First-principles data

compound & space group & method & result \\
\hline
SrAu$_{2}$Sn$_{2}$ & No. 139 & r2SCAN & ε$_{1}$ at 633 nm 6.8; imaginary part of the dielectric function at 633 nm 21 \\
pyrite-type CdSe$_{2}$ & - & r²SCAN+rVV10 & modulus of elasticity in shear 22.5 GPa; Young's modulus 60.1 GPa; transverse contraction ratio 0.33; ρ 6.14 g cm⁻³; B 60.5 GPa; universal anisotropy factor A$_{U}$ 0.05 \\
TlCdPuCl$_{6}$ & No. 163 & r²SCAN+rVV10 & computed band gap 1.11 eV \\
Rb$_{3}$Ce$_{3}$ZrS$_{8}$ & No. 166 & r²SCAN+rVV10 shifted to the HSE06 gap & computed blueshift of the absorption onset from the bandgap 0.19 eV; threshold energy for direct absorption of 10 per micrometer 4.96 eV; α at 589 nm (direct transitions only) 0.00 per μm; η$_{max}$ of an ideal 0.5 μm thick solar cell (direct transitions only) 8.2 % \\